A Ta atom (bonded to 2 O at 2.01 to 2.02 Å and 4 N at 2.11 to 2.38 Å; bonded to the added O; in the electrode's outer plane) at interstitial O (1.9 Å into the amorphous HfO2 from the electrode's outer plane) in a stack of amorphous HfO2 between TaN(001) electrodes with 4.8 more O per nm² was studied in LAK ΔSCF on r2SCAN geometries (remark: atoms' shifts narrowly missed their lab check; one small model of the interface; the stack has a lower, rebuilt form; includes a wider rearrangement of the stack), where its difference of the Ta 4f binding energy from that of gaseous TaF5 (the solid's counted from the Fermi level, and the gas's from the vacuum level) equals -11.40 eV and its core-level Ta 4f binding-energy shift (relative to the mean line inside the electrode without the defect) equals 0.38 eV.